{"formula": "Au₃GaTe₄", "sg": "I-42m", "xc": "PBEsol", "calculated E_gap [eV]": 0.00}